Crystal & Symmetry & Case & Functional & Calculated electronic band gap [eV] \\
\hline
Cd$_{3}$Mg$_{5}$Se$_{8}$ & P222, orthorhombic & in the unit cell of Mg$_{5}$Cd$_{3}$S$_{8}$ & HSE06@PBE & 3.19 \\